Calculations on cuprite-type Au2O (no spin) with DFT-HSE06 yield a theoretical least direct gap of 1.10 eV and a density of 12.81 g/cm³.
Calculations on Cs12Pb11HgBr24Cl12 (C2/m) with HSEsol yield a net moment of 0.00 μB/atom.
With r2SCAN+rVV10, we obtain for Ti3Sn5S12 (Pm) a net moment of 0.00 μB/atom.
With r2SCAN, against HSE06's band edges, we obtain for a Mn-for-Te substitution in Si19Te8 (R3c) a defect's deepest level, from the nearer band edge of 0.53 eV.
With DFT-r2SCAN, we obtain for aragonite-type PrBO3 a density of 5.53 g/cm³ and an energy above competing phases of -97 meV/atom.
Calculations on Ba2In7Ge (P-4m2) with DFT-r2SCAN yield an energy of formation of -0.47 eV/atom.
Calculations on HfWRe(103) surface (Imma) with DFT-r2SCAN yield a work function of 4.26 eV.
With r2SCAN, from the Fermi surface, we obtain for FeGa2Al6 (P-62m) a mean plasma frequency of 4.85 eV.
With DFT-r2SCAN, we obtain for SrZn2As2 (P-3m1) a volume of 22.4 Å³/atom.
With r2SCAN+rVV10, we obtain for MnIn3Al8Sb12 (P1) a theoretical band gap of 0.00 eV.
With r2SCAN+rVV10, we obtain for Ni2BiS (Fmm2) a density of 8.64 g/cm³, an energy above competing phases of 58 meV/atom, a cohesive energy of 4.10 eV/atom and a states at Fermi level of 0.27 per eV per atom.
With DFT-r2SCAN, we obtain for the (111) surface of L12 Fe3Pt (Pm-3m) (remark: on (111), next to Fe) an energy of H2S's fragments side by side in r2SCAN of -2.48 eV.
Calculations on Ag2CdSiTe4 (I-42m) with r2SCAN+rVV10 yield a volume of 31.0 Å³/atom.
With HSE06, as a correction to r2SCAN+rVV10, we obtain for the (110) surface of Cu2HgGeSeS3 (Cm) (remark: about 0.3 eV more on a face of like energy; a learned potential puts a cut that couldn't be used 0.10 J/m² lower) an ionisation energy by HSE06 of 5.41 eV and an electron affinity by HSE06 at the most stable face of 4.44 eV.
Calculations on NaZr5Te10(01-1) surface (P-1) (another cut) with r2SCAN+rVV10 yield a surface energy of 0.21 J/m2.
With band alignment in G0W0 (on r2SCAN's bands), we obtain for CdZn2Te3(010) surface (Cc) an ionisation energy by G0W0 of 6.19 eV and an electron affinity by G0W0 at the most stable face of 3.97 eV.